Sn₄S₄Te₃Se [No. 6] by r2SCAN+D3(BJ) -> density 5.418 g/cm³, mean distance to the nearest neighbour 2.683 Å, lattice constant a 6.624 Å, lattice constant b 3.853 Å, lattice constant c 12.79 Å, β of the conventional cell 91.45 °